fluorinated α-Al₂O₃(0001) with 15.3 F/nm², ligand transfer F* + Al(C2H5)3 → C2H5* + AlF(C2H5)2, which hands C2H5 to a top Al atom (originally bonded to 3 O and 3 F), cell area 1.37 nm² by r2SCAN+rVV10 (remark: a surface atom is also pulled from its site; the product has a lower form) -> r(C–Al) for the newly formed bond, product 1.91 Å